Computed values

Formula  Symmetry  Functional  Result
KCuRuF6  C2  r2SCAN meta-GGA  hole effective mass at 2 degrees from the crystallographic a direction 47 mₑ
TlPbO(AsO₄)  C2/c  r2SCAN meta-GGA  a-axis hole effective mass 2.1 mₑ; hole effective mass along b 3.5 mₑ; hole effective mass perpendicular to the ab plane 6.2 mₑ
YScO₃  P6₃cm  r2SCAN meta-GGA  mh* (ab plane) 4.6 mₑ; hole effective mass along the c axis 1.2 mₑ
C₁₂H₉AgN₄O₃  P1̄  r2SCAN+rVV10  hole effective mass at 3 degrees from the crystallographic a direction 2.4 mₑ; effective hole mass 21° away from the [111] direction 5.1 mₑ; effective hole mass 11° away from the [011̄] direction 8.6 mₑ
LiPbUCl₆  P3̄1c  r2SCAN+U  hole effective mass along the c axis 41 mₑ
Na₂Ag₂CdBr₆  C2/m  r2SCAN+rVV10  hole effective mass at 7° from the normal to the ab plane 1.3 mₑ; hole effective mass along b 1.8 mₑ; hole effective mass at 7 degrees from the crystallographic a direction 3.3 mₑ
Ca₂Pd₃O₈  C2/m  r2SCAN meta-GGA  hole effective mass at 18° from the normal to the ab plane 8.8 mₑ; hole effective mass at 18 degrees from the crystallographic a direction 15 mₑ; hole effective mass along b 17 mₑ
CsLuGeSe₃  P2₁/m  r2SCAN+rVV10  hole effective mass along b 0.45 mₑ; effective hole mass 2° away from the [101] direction 0.96 mₑ; effective hole mass 12° away from the [101̄] direction 20 mₑ
BaSn₂IF₅  Pmma  r2SCAN meta-GGA  a-axis hole effective mass 0.55 mₑ; hole effective mass along b 0.90 mₑ
Ga₂BiP  I4̄2d  r2SCAN+rVV10  mh* (ab plane) 0.36 mₑ; hole effective mass along the c axis 0.15 mₑ
NaAg2RhF6  R-3  r2SCAN meta-GGA  mh* (ab plane) 8.6 mₑ; hole effective mass along the c axis 21 mₑ
C₁₂H₁₄O₂S  P2₁  r2SCAN+rVV10  hole effective mass at 2 degrees from the crystallographic a direction 4.5 mₑ; hole effective mass along b 11 mₑ